revPBE run on monoclinic caustic soda, F_O, 12.5% F doping, +0.75% biaxial strain in the (010) plane finished: calculated max. energy gap near EF = 1.586 eV, calculated E_LUMO − E_HOMO = 1.328 eV
DFT (LDA) run on InAl2N3 [Cmc21] finished: calculated max. energy gap near EF = 2.265 eV, calculated E_LUMO − E_HOMO = 2.265 eV
HSE03 run on ordered Hf0.25Zr0.25Ti0.5O2 [P2, #3], neutral Hf_Ti (site 2 of 2), cell size N_atoms = 24 finished: calculated max. energy gap near EF = 4.697 eV, calculated E_LUMO − E_HOMO = 4.697 eV
DFT-r2SCAN run on ordered Na0.5Li0.5NbO3 [R3, #146], F_O (3-fold site), on 1 of 24 sublattice sites finished: calculated max. energy gap near EF = 3.029 eV, calculated E_LUMO − E_HOMO = 0.000 eV